Q: What does PET-MAD-S 1.6 (machine-learned potential) give for Zn₂BeTe₂Se in Cm?
A: The formation energy is -0.61 eV/atom.